compound; symmetry; functional; Psp [μC/cm²]
Sb2S6O21; P-1; r²SCAN+rVV10, at 0 K, by one route; 0.0